First-principles data

compound; space group; system; functional; remark; result
CrS3Sc; R-3, #148; neutral Sc_Cr defect, periodic cell with 30 atoms; PBEsol; -; "total magnetization of the cell 15 μB; maximum local spin moment 2.659 μB"
HfNi2Rh; P4/mmm, #123; Ag_Rh defect, substituted fraction x = 1/8; PBEsol; doubtful: two programs disagree under PBEsol; total magnetization of the cell 0.000 μB
B2O6PbRa; R-3, #148; neutral H_i defect, periodic cell with 40 atoms; rVV10; -; "total magnetization of the cell 1 μB; maximum local spin moment 0.344 μB"
Cd4Mg3O8Zn; Pmm2, #25; neutral V_Cd defect (site 2 of 3), periodic cell with 32 atoms; PBEsol; doubtful: the moment doesn't fit the electron count, so bands are partly filled on this k-mesh; "total magnetization of the cell 1.747 μB; maximum local spin moment 0.224 μB"